Simulation summary

r2SCAN ΔSCF on r2SCAN+rVV10 geometries predicts that a surface Si atom (bonded to H and 2 Si, and to C of the adsorbate; 1.4 Å below the adsorbate-free surface's top heavy atom) beside reacted benzaldehyde (inserted into a surface Si-Si bond) on OH/H-terminated Si(100)-(2×1) (one of each per dimer, all OH on the same side of the dimer row) (surface coverage 0.85 nm⁻²) (remark: its lab check passed, but had no case like this; other products may be lower) has a Si 2p3/2 binding energy (referenced to the vacuum level of the adsorbate-free surface, calibrated to one measured line) of 103.93 eV, a Si 2p3/2 BE shift from the substrate signal of 0.36 eV, a Si 2p3/2 core-level shift excluding final-state screening, relative to the same line of the substrate of -0.06 eV and a final-state component of the Si 2p3/2 CLS (referenced to the substrate line) of 0.42 eV.